1. YLiBr<sub>4</sub> [P2/m]: HSE06+D3 theoretical band gap 4.32 eV